At the PET-OMat-S (machine-learned potential) level, tetragonal Cu$_2$HfSn$_4$Zr in P4mm shows a K$_0$ of 92 GPa. At the MACE-MPA-0 (machine-learned potential) level, tetragonal MgP$_2$ in I4$_1$22 shows a K$_0$ of 44 GPa. At the PET-OMat-S (machine-learned potential) level, trigonal AuNiPdSn$_2$ in P3m1 shows a K$_0$ of 101 GPa. At the WC level, SiGeS4 in I-4 (1 + 1 superlattice) shows a K$_0$ of 23 GPa. At the HSE06 level, rhombohedral CeO$_4$Sn in R$\bar{3}$m (1:1 superlattice) shows a K$_0$ of 216 GPa. At the PET-OMat-S+D3(BJ) (machine-learned potential) level, rhombohedral CsCu$_3$KP$_2$Rb in R$\bar{3}$m (2:2 superlattice) shows a K$_0$ of 27 GPa. According to GFN1-xTB (tight binding), NiAs-type aluminum arsenide (remark: doubtful: it relaxed to a cell whose proportions differ from the given one's by over 8%) has a K$_0$ of 85 GPa. Experimentally, AlAs (P63/mmc) has a bulk modulus of 73 GPa (NiAs type, high-pressure phase, extrapolated to zero pressure, EDXD). At the MACE-MPA-0 (machine-learned potential) level, Sc2Pt2Pd2ZnCd in P-4m2 (1 + 1 superlattice) shows a K$_0$ of 134 GPa. According to BLYP, tetragonal Al$_2$NbTi in P4/mmm (1:1 superlattice) has a K$_0$ of 117 GPa. At the PET-OMat-S (machine-learned potential) level, orthorhombic La$_2$N$_4$VW in Pmmm (3:3 superlattice) shows a K$_0$ of 167 GPa. According to PBEsol, tetragonal AsMgPSi in P$\bar{4}$ (2:2 superlattice) has a K$_0$ of 68 GPa. According to LDA, Cs2Al2BiAsH2 in P3m1 (1 + 1 superlattice) has a K$_0$ of 33 GPa. At the PBEsol level, antifluorite dimagnesium carbide shows a K$_0$ of 96 GPa. As measured, Mg2C (Fm-3m) has a bulk modulus of 87 GPa (cubic). At the PET-OMAD-S (machine-learned potential) level, tetragonal BMoW in P4/mbm (1:1 superlattice) shows a K$_0$ of 294 GPa. At the PET-OMAD-S (machine-learned potential) level, orthorhombic CdHg$_2$MgSe$_4$ in Pmm2 shows a K$_0$ of 49 GPa. According to rev-vdW-DF2, B2 PdAl in Pm-3m has a K$_0$ of 157 GPa. According to MACE-MPA-0 (machine-learned potential), tetragonal LiMg$_2$Y in P4/mmm (1:1 superlattice) has a K$_0$ of 32 GPa. According to PET-OMat-S (machine-learned potential), orthorhombic As$_2$TaW in Pmc2$_1$ (1:1 superlattice) has a K$_0$ of 161 GPa. According to SevenNet-0 (machine-learned potential), monoclinic CuGaHg$_2$S$_2$Se$_2$ in Cm (2:2 superlattice) has a K$_0$ of 52 GPa. According to PBEsol, Ga2Se2S in I41md has a K$_0$ of 27 GPa. According to MACE-MPA-0 (machine-learned potential), tetragonal Co$_4$FePd$_3$ in I4/mmm has a K$_0$ of 181 GPa. At the PET-OMat-S (machine-learned potential) level, tetragonal AuZn$_3$ in I4/mmm shows a K$_0$ of 93 GPa. At the LDA level, cubic GeRu$_2$Si in Fm$\bar{3}$m (1:1 superlattice) shows a K$_0$ of 272 GPa. According to PET-MAD-S 1.6 (machine-learned potential), orthorhombic As$_2$Ir$_2$LaY in Imm2 (1:1 superlattice) has a K$_0$ of 126 GPa.